{"formula": "monoclinic Fe3Ni7", "sg": "C2/m", "xc": "r2SCAN", "density of states N(E) averaged over approximately E_F ± 0.2 eV [states/eV per atom]": 0.643, "spin polarization near E_F [%]": -56.00, "max. atomic spin moment m_s [μ_B]": 3.188}
{"formula": "tetragonal V5MoMn4(101) surface", "sg": "P4/mmm", "case": "11.3 Å thick layer", "xc": "r2SCAN+rVV10", "work function [eV]": 4.11}
{"formula": "cubic Nb3Sn", "case": "Ni_Sn, sublattice concentration 1/8", "xc": "SevenNet-0 (machine-learned potential)", "substitutional energy [eV]": 1.07}
{"formula": "Cu2SiS3", "sg": "Fdd2", "case": "(010) surface, 11.0 Å film", "xc": "LDA", "remark": "doubtful: it includes the strain energy of another functional's geometry", "specific surface energy [J m⁻²]": 0.64}
{"formula": "orthorhombic GeSi3(100) surface", "sg": "Pmmn", "case": "7.8 Å slab, dangling bonds saturated with H", "xc": "HSE06", "calculated smallest valence-to-conduction band gap at the same k-point [eV]": 1.835}
{"formula": "Ta2NbMo8", "sg": "C2/m", "case": "(001) surface, 13.7 Å film", "xc": "HSE06", "density of states N(E) averaged over approximately E_F ± 0.2 eV [states/eV per atom]": 0.515}
{"formula": "delafossite PdCoO2", "sg": "R-3m", "case": "Mo_Co, sublattice concentration 1/7", "xc": "optPBE-vdW", "density of states N(E) averaged over approximately E_F ± 0.4 eV [states/eV per atom]": 0.423, "spin polarization near E_F [%]": 17.55, "total spin magnetic moment of the cell [μ_B]": 2.418, "max. atomic spin moment m_s [μ_B]": 1.448}
{"formula": "Ti2RuAu", "sg": "P4/mmm", "case": "Ta substituting for Ti, 1 in 16", "xc": "r2SCAN", "a [Å]": 3.057, "cell parameter along the c axis [Å]": 6.765, "avg. dopant–NN distance (13 neighbors) [Å]": 2.883, "atomic volume change ΔΩ/Ω_0 [%]": 0.451}